- elemental silicon (Si), Pt–Li defect pair (Pt_Si–Li_i), charge -1, spin 1, about Cs symmetry, nucleus: Si with 1 Pt at 2.33 Å, 3 Si at 2.34 to 2.35 Å and 1 Li at 2.63 Å, 2.33 Å from the atom with the most spin: PBEsol on HSE06 geometries (remark: the ground state is unsure; sensitive to the k-mesh; rough, as it's sensitive to the k-mesh; the isotropic part lacks core polarization) ²⁹Si isotropic hyperfine coupling constant 0.71 MHz, A_dip(²⁹Si) (A∥ = A_iso + 2A_dip) -3.84 MHz
- 4H-carborundum, Al–Sc defect pair (Al_Si–Sc_Si), 4H polytype, charge -1, spin 1/2, on the hexagonal site of Si and the quasi-cubic site of Si, about Cs symmetry, nucleus: Si with 4 C at 1.87 to 1.89 Å, 4.5 Å from the atom with the most spin, mean of 2 alike: DD-PBE0 on HSE06 geometries (remark: the isotropic part lacks core polarization) ²⁹Si isotropic hyperfine coupling constant -6.62 MHz, A_dip(²⁹Si) (A∥ = A_iso + 2A_dip) -2.10 MHz
- zinc-blende Si0.5Ge0.5 (F-43m, No. 216), Co interstitial (Co_i), an ordered alloy, charge 0, spin 3/2, about Td symmetry, nucleus: Si with 4 Ge at 2.40 Å, 4.61 Å from the atom with the most spin, mean of 12 alike: DD-PBE0 on HSE06 geometries (remark: the isotropic part lacks core polarization) ²⁹Si isotropic hyperfine coupling constant -3.09 MHz, A_dip(²⁹Si) (A∥ = A_iso + 2A_dip) -0.60 MHz
- zircon-type hafnium(IV) silicate, F–vacancy defect pair (F_O–v_O), charge -2, spin 1/2, about Cs symmetry, nucleus: Si with 2 O at 1.75 Å and 1 Hf at 2.51 Å, 2.51 Å from the atom with the most spin: DD-PBE0 on HSE06 geometries (remark: the isotropic part lacks core polarization) ²⁹Si isotropic hyperfine coupling constant 78.6 MHz, A_dip(²⁹Si) (A∥ = A_iso + 2A_dip) -17.4 MHz
- cubic carbon (C) (Fd-3m, No. 227), B–Si defect pair (B_C–Si_C), charge 0, spin 1/2, about C3v symmetry, nucleus: Si with 3 C at 1.73 Å and 1 B at 1.83 Å, part of the defect, 1.83 Å from the atom with the most spin: HSE06 (remark: the isotropic part lacks core polarization) ²⁹Si isotropic hyperfine coupling constant -147 MHz, A_dip(²⁹Si) (A∥ = A_iso + 2A_dip) -49.4 MHz
- alpha-quartz silicon(IV) oxide, C–S defect pair (C_Si–S_O), charge -1, spin 1/2, about C1 symmetry, nucleus: Si with 4 O at 1.61 to 1.63 Å, 2.62 Å from the atom with the most spin: PBEsol on HSE06 geometries (remark: a lower, rearranged state exists; the isotropic part lacks core polarization) ²⁹Si isotropic hyperfine coupling constant -6.83 MHz, A_dip(²⁹Si) (A∥ = A_iso + 2A_dip) -1.79 MHz
- beta-trisilicon tetranitride, Hg dopant on a Si site (Hg_Si), charge 0, spin 1, about Cs symmetry, nucleus: Si with 4 N at 1.71 to 1.73 Å, 1.73 Å from the atom with the most spin: r²SCAN on HSE06 geometries (remark: the isotropic part lacks core polarization) ²⁹Si isotropic hyperfine coupling constant 13.5 MHz, A_dip(²⁹Si) (A∥ = A_iso + 2A_dip) 0.19 MHz
- sinoite (disilicon dinitride oxide), C–N defect pair (C_N–N_O), charge -1, spin 1/2, about C1 symmetry, nucleus: Si with 3 N at 1.62 to 1.76 Å and 1 C at 1.82 Å, 1.82 Å from the atom with the most spin: HSE06 (remark: the isotropic part lacks core polarization) ²⁹Si isotropic hyperfine coupling constant 25.9 MHz, A_dip(²⁹Si) (A∥ = A_iso + 2A_dip) 0.67 MHz